Crystal	Symmetry	Case	Functional	Result
titanium selenide TiSe₂	-	free-standing 2D crystal, biaxial in-plane strain ε = +2.4%	PBE	WF 5.39 eV
Nb₂Cr₂CN	P4mm	under uniaxial strain of -4.5% in the [100] direction	LDA	DOS near EF (about ±0.2 eV) 0.393 states/eV per atom; strain-induced change in total energy 33.55 meV atom⁻¹; stress along the uniaxial loading direction (positive for tension) -22.47 GPa